We ran ωB97X-D3(BJ) on the transition state of the gas-phase reaction Mo(N(CH3)2)4 + cyclo[NHSiH2NHSiH2] → Mo(cyclo[NSiH2NHSiH2])(N(CH3)2)3 + HN(CH3)2 (singlet path; second reactant: a molecular model of a silazane ring of two Si; surface modeled: silicon nitride) and found that its bond-breaking Mo···N distance is 2.14 Å, its Mayer bond order for the Mo-N bond being cleaved is 0.62, its bond-breaking H···N distance is 1.23 Å, its Mayer bond order for the H-N bond being cleaved is 0.50, its r(Mo–N) for the bond being formed is 2.39 Å and its BO_Mayer(Mo–N) of the forming bond is 0.37.

When the second intermediate in the aqueous cleavage of the Mo-N bond of MoO2(OH)-NHMoO2OH (a cluster model of the oxidised surface of a nitride of Mo) by H3PO4 (3 further explicit waters, etchant at 1 mol/L, a path on which the metal first binds the new group; at this point: with the bond whole and a new group other than water on the metal) is calculated with B3LYP-D4/C-PCM, the internuclear distance of the scissile Mo–N bond to the leaving group is 2.192 Å.